First-principles data

Q: What does PBEsol+DMFT give for TiSi3C4 [Pmm2]?
A: The largest long-lived d-shell local moment in the paramagnetic state is 0.000 Bohr magnetons and the maximum instantaneous local moment of a d shell is 1.430 Bohr magnetons.

Task: estimate the PBEsol+DMFT result for 2H-MoTe2 [P63/mmc] (+4.5% shear strain between [1-100] and [0001]).
Answer: largest long-lived d-shell local moment in the paramagnetic state 0.092 Bohr magnetons and maximum instantaneous local moment of a d shell 1.785 Bohr magnetons

Q: What does PBEsol+DMFT give for FeZn2Cu [P4/mmm]?
A: The largest long-lived d-shell local moment in the paramagnetic state is 1.879 Bohr magnetons and the maximum instantaneous local moment of a d shell is 2.317 Bohr magnetons.

Task: estimate the PBEsol+DMFT result for the calcium nickel aluminum silicide CaNiAlSi2 [#119].
Answer: largest long-lived d-shell local moment in the paramagnetic state 0.035 Bohr magnetons, maximum instantaneous local moment of a d shell 0.955 Bohr magnetons and quasiparticle mass enhancement factor m*/mb 1.087

Q: What does PBEsol+DMFT give for the Mo-Mn-Fe-Al compound MoMnFeAl [#99]?
A: The largest long-lived d-shell local moment in the paramagnetic state is 0.278 Bohr magnetons, the maximum instantaneous local moment of a d shell is 1.899 Bohr magnetons and the quasiparticle mass enhancement factor m*/mb is 1.357.

Task: estimate the PBEsol+DMFT result for the vanadium titanium molybdenum sulfide V2TiMoS8 [#25].
Answer: largest long-lived d-shell local moment in the paramagnetic state 0.659 Bohr magnetons, maximum instantaneous local moment of a d shell 1.832 Bohr magnetons and quasiparticle mass enhancement factor m*/mb 1.486

Task: estimate the PBEsol+DMFT result for the Cu-Al-Ni compound Cu3AlNi2 [#156].
Answer: largest long-lived d-shell local moment in the paramagnetic state 0.279 Bohr magnetons, maximum instantaneous local moment of a d shell 1.021 Bohr magnetons and quasiparticle mass enhancement factor m*/mb 1.687

Task: estimate the PBEsol+DMFT result for the Ni-Cu-Al compound NiCuAl [#44].
Answer: largest long-lived d-shell local moment in the paramagnetic state 0.066 Bohr magnetons, maximum instantaneous local moment of a d shell 0.941 Bohr magnetons and quasiparticle mass enhancement factor m*/mb 1.210

Q: What does PBEsol+DMFT give for the sodium nickel chloride NaNiCl3 [#148]?
A: The largest long-lived d-shell local moment in the paramagnetic state is 1.889 Bohr magnetons and the maximum instantaneous local moment of a d shell is 1.919 Bohr magnetons.

Q: What does PBEsol+DMFT give for the manganese platinum bismuth antimonide Mn4Pt4BiSb3 [#215]?
A: The largest long-lived d-shell local moment in the paramagnetic state is 3.934 Bohr magnetons and the maximum instantaneous local moment of a d shell is 4.030 Bohr magnetons.

Task: estimate the PBEsol+DMFT result for Nb3CN2 [Ima2].
Answer: largest long-lived d-shell local moment in the paramagnetic state 0.058 Bohr magnetons, maximum instantaneous local moment of a d shell 1.630 Bohr magnetons and quasiparticle mass enhancement factor m*/mb 1.064

Q: What does PBEsol+DMFT give for Nb1 S1 Se3 Sn1 [#156]?
A: The largest long-lived d-shell local moment in the paramagnetic state is 0.282 Bohr magnetons, the maximum instantaneous local moment of a d shell is 1.710 Bohr magnetons and the quasiparticle mass enhancement factor m*/mb is 1.160.

Q: What does PBEsol+DMFT give for the chromium cadmium indium fluoride CrCdInF6 [#149]?
A: The largest long-lived d-shell local moment in the paramagnetic state is 2.933 Bohr magnetons and the maximum instantaneous local moment of a d shell is 3.015 Bohr magnetons.

Task: estimate the PBEsol+DMFT result for the Cr-Rh-Sn compound CrRh2Sn [#139] (+2% uniaxial strain along [110], other dimensions held).
Answer: largest long-lived d-shell local moment in the paramagnetic state 3.618 Bohr magnetons and maximum instantaneous local moment of a d shell 3.833 Bohr magnetons

Task: estimate the PBEsol+DMFT result for the manganese platinum fluoride MnPtF6 [#148].
Answer: largest long-lived d-shell local moment in the paramagnetic state 4.880 Bohr magnetons and maximum instantaneous local moment of a d shell 4.893 Bohr magnetons

Task: estimate the PBEsol+DMFT result for the V-Cu-Al compound V2CuAl [#139].
Answer: largest long-lived d-shell local moment in the paramagnetic state 0.323 Bohr magnetons, maximum instantaneous local moment of a d shell 1.925 Bohr magnetons and quasiparticle mass enhancement factor m*/mb 1.386

Task: estimate the PBEsol+DMFT result for Ge1 O4 Ti1 [#9] (+2% biaxial strain in the (100) plane, other dimensions held).
Answer: largest long-lived d-shell local moment in the paramagnetic state 0.000 Bohr magnetons and maximum instantaneous local moment of a d shell 1.202 Bohr magnetons

Task: estimate the PBEsol+DMFT result for the Ir-Pt-Pd compound IrPt2Pd [#123].
Answer: largest long-lived d-shell local moment in the paramagnetic state 0.054 Bohr magnetons, maximum instantaneous local moment of a d shell 0.753 Bohr magnetons and quasiparticle mass enhancement factor m*/mb 1.019

Q: What does PBEsol+DMFT give for the Nb-Cd-Ga compound NbCdGa2 [#123]?
A: The largest long-lived d-shell local moment in the paramagnetic state is 0.201 Bohr magnetons, the maximum instantaneous local moment of a d shell is 1.754 Bohr magnetons and the quasiparticle mass enhancement factor m*/mb is 1.118.

Q: What does PBEsol+DMFT give for the Co-Pt-Ni compound CoPt3Ni4 [#123]?
A: The largest long-lived d-shell local moment in the paramagnetic state is 1.518 Bohr magnetons, the maximum instantaneous local moment of a d shell is 1.857 Bohr magnetons and the quasiparticle mass enhancement factor m*/mb is 2.726.

Q: What does PBEsol+DMFT give for RhCu2Ga [P4/mmm] (+1% uniaxial strain along [110])?
A: The largest long-lived d-shell local moment in the paramagnetic state is 0.034 Bohr magnetons, the maximum instantaneous local moment of a d shell is 1.121 Bohr magnetons and the quasiparticle mass enhancement factor m*/mb is 1.055.

Q: What does PBEsol+DMFT give for the Pt-Pd-Au compound PtPd2Au [#123] (on the lattice of PtPd2Cu)?
A: The largest long-lived d-shell local moment in the paramagnetic state is 0.066 Bohr magnetons, the maximum instantaneous local moment of a d shell is 0.714 Bohr magnetons and the quasiparticle mass enhancement factor m*/mb is 1.060.

Task: estimate the PBEsol+DMFT result for V2CGe [P63/mmc] (at 9 GPa).
Answer: largest long-lived d-shell local moment in the paramagnetic state 0.140 Bohr magnetons, maximum instantaneous local moment of a d shell 1.777 Bohr magnetons and quasiparticle mass enhancement factor m*/mb 1.178

Q: What does PBEsol+DMFT give for the strontium manganese cobalt phosphide SrMnCoP2 [#119]?
A: The largest long-lived d-shell local moment in the paramagnetic state is 0.384 Bohr magnetons, the maximum instantaneous local moment of a d shell is 1.959 Bohr magnetons and the quasiparticle mass enhancement factor m*/mb is 1.359.